As2PS6 (P-31m) was studied in r2SCAN+D3(BJ) (remark: doubtful: the cell and its end members may not have kept one structure), where its energy of mixing from AsS2 and PS2 in the P-3m1 structure equals -31.89 meV/atom.